Simulation summary

With ωB97M-V//ωB97X-D3(BJ), we obtain for the CF3CO2 + H channel of gas-phase CF3COOH dissociation (parent molecule: trifluoroacetic acid) (remark: not checked against measurements) a bond cleavage energy at 0 K of 4.85 eV.
Calculations on a supported Co_4 cluster on θ-TaN(0001) terminated by a complete NH layer at the next N positions (minimum-energy configuration found, non-reacted with the surface) with r2SCAN+rVV10 (remark: this method missed its lab check; a lower flat form between the capping groups may have been missed; rests on an intact structure that is metastable against reacting with the surface; the program warned about an electronic state; the slab's magnetism may be an artefact; a cluster changed between flat and heaped in this method; its magnetic state differs between methods; an idealized termination) yield an E_frag (2 + 2 atoms, fragments adsorbed) of 1.61 eV.
With ωB97M-V//ωB97X-D3(BJ), we obtain for the gas-phase ion-pair formation e⁻ + AlCl(PH3) → AlCl⁻ + PH3⁺ + e⁻ (remark: not checked against measurements) a reaction threshold energy from thermochemistry at 0 K of 9.92 eV.
Calculations on a Ga atom (bonded to 5 O; 3.75 Å from the defect) at an O vacancy holding one H (charge -1; as H on metal; the missing O was bonded to 3 In and 1 Zn; nearest metals In at 1.9 Å, In at 2.2 Å, In at 2.2 Å, In at 2.4 Å and Zn at 2.9 Å) in amorphous In-Ga-Zn oxide (In:Ga:Zn = 4:2:3) with r2SCAN (remark: such values missed their lab check; a learned potential made the glass; it may ionize in a larger cell; metals trap two of the electrons, and in HSE06 such forms are almost never as stable as charge +1) yield a ⁷¹Ga quadrupole coupling constant (C_Q) of 22.0 MHz and an asymmetry parameter of the nuclear quadrupole interaction of 0.32.
Calculations on interstitial Cl in amorphous In-Ga-Zn oxide (In:Ga:Zn = 1:3:6) (at a site where it rests at charge -1 as a chloride ion, with Cl bonded to Zn at 2.43 Å, Ga at 2.51 Å, Zn at 2.79 Å, Fermi level at the conduction band minimum, against ½Cl2) with DD-PBE0 (remark: a learned potential made the glass; not checked against measurements; one site in one model) yield a formation energy in charge state -1 of -1.43 eV.
With RPBE on rev-vdW-DF2 geometries, we obtain for one Ga atom on a free-standing 1H-TaS2 sheet with an isolated Ta vacancy (remark: not checked against measurements) an activation energy for penetration of the sheet from its lowest-energy site of 2.30 eV.
With RPBE//r2SCAN+rVV10, we obtain for initially bare GaAs(110), after adsorbing 4.4 HF per nm² (1.35 nm² cell) (remark: r2SCAN+rVV10 missed its lab check on level shifts) a vacuum-level shift ΔE_vac from the unmodified surface, with the slab-interior potential as reference of 1.07 eV.
Calculations on Sb-doped polar orthorhombic HfO2 (Pca2₁) with Sb on 18.8% of cation sites and charge-compensating vacancies on 4.69% of O sites (fully relaxed at zero stress, one Hf26Sb6O61 special quasirandom structure, uniform switching path that exchanges the polar and spacer layers) with r2SCAN (remark: not checked against measurements) yield a relative energy of the reversed state (initial state = 0, dopants not redistributed) of 45.4 meV per formula unit and a ferroelectric polarization Ps along c, half of the total reversal 2P_s of 32.2 μC/cm2.